Calculated properties

Q: What does r²SCAN with half a core hole give for an O atom (neighbours Ga at 1.85 Å (which has 4 O), Zn at 1.95 Å (5 O), Ga at 2.00 Å (5 O)) in amorphous InGaZnO4 (defect-free, quenched sample 6, 1 eV broadening, energy scale calibrated to ZnO's measured peak) (remark: not checked against measurements; a learned potential made the glass)?
A: The X-ray absorption cross-section σ at O K-edge peak 1 of 3 is 0.89 Mb, the O K-edge XANES peak height (absolute cross section, 2nd of 3 peaks) is 1.21 Mb and the O K-edge absorption cross section at the 3rd of 3 peaks is 0.56 Mb.

Task: estimate the r²SCAN with half a core hole result for an O atom (neighbours Zn at 2.01 Å (which has 4 O), Zn at 2.05 Å (4 O), In at 2.18 Å (6 O), In at 2.19 Å (6 O)) in amorphous indium zinc oxide with an atomic In:Zn ratio of 1:1 (quenched structure 1, no defects, broadening of 1 eV, energy axis shifted so the ZnO peak matches experiment) (remark: not checked against measurements; a learned potential made the glass).
Answer: X-ray absorption cross-section σ at O K-edge peak 1 of 3 0.91 Mb, O K-edge XANES peak height (absolute cross section, 2nd of 3 peaks) 1.15 Mb and O K-edge absorption cross section at the 3rd of 3 peaks 0.79 Mb

Q: What does LAK with a full core hole on r²SCAN geometries give for an O atom (neighbours Ga at 1.90 Å (which has 4 O), Ga at 1.92 Å (5 O), In at 2.07 Å (5 O)) in amorphous indium gallium oxide with an atomic In:Ga ratio of 1:1 (quenched structure 1, no defects, broadening of 1 eV, energy axis shifted so the ZnO peak matches experiment) (remark: not checked against measurements; a learned potential made the glass)?
A: The X-ray absorption cross-section σ at O K-edge peak 1 of 3 is 1.02 Mb, the O K-edge XANES peak height (absolute cross section, 2nd of 3 peaks) is 0.82 Mb and the O K-edge absorption cross section at the 3rd of 3 peaks is 0.43 Mb.

Q: What does r²SCAN with half a core hole give for an O atom (neighbours Ga at 1.95 Å (which has 5 O), In at 2.15 Å (6 O), In at 2.19 Å (5 O), In at 2.31 Å (6 O)) in amorphous In-Ga-Zn oxide (In:Ga:Zn = 4:1:1) (defect-free, quenched sample 2, 1 eV broadening, energy scale calibrated to ZnO's measured peak) (remark: not checked against measurements; a learned potential made the glass)?
A: The X-ray absorption cross-section σ at O K-edge peak 1 of 2 is 0.97 Mb and the O K-edge XANES peak height (absolute cross section, 2nd of 2 peaks) is 1.22 Mb.

Q: What does r²SCAN with half a core hole give for an O atom (neighbours Ga at 1.83 Å (which has 5 O), Ga at 1.83 Å (5 O), Ga at 1.95 Å (5 O)) in amorphous Ga2O3 (defect-free, quenched sample 1, 1 eV broadening, energy scale calibrated to ZnO's measured peak) (remark: not checked against measurements; a learned potential made the glass)?
A: The X-ray absorption cross-section σ at O K-edge peak 1 of 4 is 1.12 Mb, the O K-edge XANES peak height (absolute cross section, 2nd of 4 peaks) is 1.02 Mb, the O K-edge absorption cross section at the 3rd of 4 peaks is 0.93 Mb and the cross section at the 4th of 4 maxima in the O K-edge XANES is 0.64 Mb.

Task: estimate the r²SCAN with half a core hole result for an O atom (neighbours Ga at 1.90 Å (which has 4 O), Zn at 2.02 Å (5 O), Zn at 2.07 Å (4 O), Zn at 2.10 Å (5 O); 3.96 Å from the defect) at an O vacancy (charge 0; the missing O was bonded to 1 In, 1 Ga and 1 Zn; nearest metals Ga at 1.4 Å, Zn at 1.5 Å, In at 2.8 Å, Ga at 3.3 Å and Zn at 3.5 Å) in amorphous InGaZnO_x (In/Ga/Zn molar ratio 1/1/4) (smeared by 1 eV, energy axis anchored to the peak position measured for ZnO) (remark: not checked against measurements; a learned potential made the glass).
Answer: X-ray absorption cross-section σ at O K-edge peak 1 of 2 1.08 Mb and O K-edge XANES peak height (absolute cross section, 2nd of 2 peaks) 1.00 Mb

Task: estimate the r²SCAN with half a core hole result for an O atom (neighbours Ga at 1.88 Å (which has 5 O), Zn at 1.93 Å (4 O), In at 2.11 Å (6 O)) in amorphous InGaZnO_x (In/Ga/Zn molar ratio 4/2/3) (quenched structure 3, no defects, broadening of 1 eV, energy axis shifted so the ZnO peak matches experiment) (remark: not checked against measurements; a learned potential made the glass).
Answer: X-ray absorption cross-section σ at O K-edge peak 1 of 3 0.89 Mb, O K-edge XANES peak height (absolute cross section, 2nd of 3 peaks) 0.86 Mb and O K-edge absorption cross section at the 3rd of 3 peaks 0.70 Mb

Q: What does r²SCAN with a full core hole give for an O atom (neighbours Ga at 1.87 Å (which has 4 O), Zn at 1.97 Å (4 O), Zn at 1.97 Å (4 O), Zn at 2.25 Å (5 O)) in amorphous InGaZnO_x (In/Ga/Zn molar ratio 1/3/6) (quenched structure 2, no defects, broadening of 1 eV, energy axis shifted so the ZnO peak matches experiment) (remark: not checked against measurements; a learned potential made the glass)?
A: The X-ray absorption cross-section σ at O K-edge peak 1 of 3 is 1.12 Mb, the O K-edge XANES peak height (absolute cross section, 2nd of 3 peaks) is 0.85 Mb and the O K-edge absorption cross section at the 3rd of 3 peaks is 0.60 Mb.

Task: estimate the LAK with a full core hole on r²SCAN geometries result for an O atom (of a hydroxyl; neighbours In at 2.13 Å (which has 6 O), In at 2.27 Å (6 O), In at 2.30 Å (6 O); H at 1.003 Å; 1.0 Å from the defect) at interstitial H (charge +1; as a hydroxyl; nearest metals In at 2.5 Å, In at 2.7 Å, In at 2.7 Å, In at 2.9 Å and In at 3.0 Å) in amorphous indium gallium oxide with an atomic In:Ga ratio of 3:1 (smeared by 1 eV, energy axis anchored to the peak position measured for ZnO) (remark: not checked against measurements; a learned potential made the glass; includes a lasting rearrangement of the glass).
Answer: X-ray absorption cross-section σ at O K-edge peak 1 of 2 0.97 Mb and O K-edge XANES peak height (absolute cross section, 2nd of 2 peaks) 1.44 Mb

Task: estimate the r²SCAN with a full core hole result for an O atom (neighbours Ga at 1.84 Å (which has 4 O), In at 2.08 Å (5 O), In at 2.13 Å (5 O)) in amorphous InGaZnO_x (In/Ga/Zn molar ratio 10/1/1) (quenched structure 1, no defects, broadening of 1 eV, energy axis shifted so the ZnO peak matches experiment) (remark: not checked against measurements; a learned potential made the glass).
Answer: X-ray absorption cross-section σ at O K-edge peak 1 of 2 1.03 Mb and O K-edge XANES peak height (absolute cross section, 2nd of 2 peaks) 0.68 Mb

Q: What does LAK with a full core hole on r²SCAN geometries give for an O atom (neighbours Zn at 1.88 Å (which has 4 O), Zn at 1.98 Å (4 O), Zn at 2.05 Å (4 O), In at 2.28 Å (6 O)) in amorphous indium zinc oxide with an atomic In:Zn ratio of 1:3 (quenched structure 3, no defects, broadening of 1 eV, energy axis shifted so the ZnO peak matches experiment) (remark: not checked against measurements; a learned potential made the glass)?
A: The X-ray absorption cross-section σ at O K-edge peak 1 of 3 is 0.79 Mb, the O K-edge XANES peak height (absolute cross section, 2nd of 3 peaks) is 0.86 Mb and the O K-edge absorption cross section at the 3rd of 3 peaks is 0.40 Mb.

Q: What does LAK with a full core hole on r²SCAN geometries give for an O atom (neighbours In at 2.02 Å (which has 5 O), In at 2.14 Å (6 O), In at 2.14 Å (6 O)) in amorphous InGaZnO_x (In/Ga/Zn molar ratio 2/1/1) (quenched structure 2, no defects, broadening of 1 eV, energy axis shifted so the ZnO peak matches experiment) (remark: not checked against measurements; a learned potential made the glass)?
A: The X-ray absorption cross-section σ at O K-edge peak 1 of 4 is 0.85 Mb, the O K-edge XANES peak height (absolute cross section, 2nd of 4 peaks) is 0.74 Mb, the O K-edge absorption cross section at the 3rd of 4 peaks is 0.70 Mb and the cross section at the 4th of 4 maxima in the O K-edge XANES is 0.39 Mb.